Task: estimate the PBEsol+D3(BJ) result for the (110) surface of MgTe in Fm-3m (12.5 Å film) (remark: doubtful: it includes the strain energy of another functional's geometry).
Answer: surface energy 0.86 J/m²